First-principles data

formula & space group & theory & bulk modulus [GPa] \\
\hline
SnNi$_2$Er$_6$ & Immm & r2SCAN & 64 \\
HfBaN$_2$ & P4/nmm & r2SCAN & 112 \\
CuPd$_3$Ti & Cmcm & r2SCAN & 181 \\
AlKP$_4$O$_{12}$ & C2/m & r2SCAN & 51 \\
Sc6BiAs2Se3 & C2/m & r2SCAN & 80 \\
Al$_2$Cu$_3$La & Cmmm & r2SCAN & 102 \\
Zr2Rh2Ga3 & C2/m & r2SCAN & 153 \\
PdTa$_2$Se$_2$S$_4$ & C2/m & r²SCAN+rVV10 & 44 \\